Calculated properties

formula, space group, case, method, integrated spin density summed over all Cd sites [electrons], integrated spin density summed over all Ga sites [electrons], integrated spin density summed over all Li sites [electrons], integrated spin density summed over all N sites [electrons]
wurtzite GaN, P63mc, "Cd on Ga's site next to interstitial Li, charge +1, spin 1/2, about Cs symmetry", DD-PBE0 on HSE06 geometries, 0.04, -0.03, 0.00, 1.00